Calculated properties

Compound	Space group	System	Method	Remark	f<sub>res</sub>,min from the phonon scattering phase shifts, sharp or broad resonance [THz]
4H-SiC	P6<sub>3</sub>mc, #186	Pt replacing Si (Pt<sub>Si</sub>), 4H, Si(h) site, charge state -1, 3 unpaired electrons	HSE06 (partly with r2SCAN force constants) + T-matrix	not checked against measurements; the defect's scattering is probably a little low; a charged defect's resonance can depend on the cell's size; leaves out scattering by the defect's spin or reorientation; from a small supercell, whose images affect the defect strongly	3.0